DFT results

With r2SCAN, we obtain for a Sb atom occupying a vanadium lattice site in vanadium aluminum carbide [P63/mmc] a local magnetic moment on Sb of 0 Bohr magnetons, a relaxation volume of 9.7 Å3, a minimum Sb-C distance of 2.44 Å, a minimum Sb-Al distance of 2.65 Å and a minimum Sb-V distance of 2.91 Å.